Calculated properties

When RbInO₂ in R3m is calculated with PBEsol (remark: doubtful), the directional harmonic mean hole mass ⟨1/mh*⟩⁻¹ is 1.825 m_0.

When GaMoO₄F in P4/nmm (at a pressure of 4 GPa) is calculated with HSE12s (remark: without LO-TO splitting), the maximum zone-center phonon frequency (no LO-TO splitting) is 1076 cm-1.

When BaZrSe₂ in P6₃/mmc is calculated with PBEsol, the volume per atom is 25.1 Å³/atom.

When HfTiZrSn in P4mm is calculated with HSE06, the softest optical mode frequency at q = 0 (negative if unstable) is 121.8 cm-1.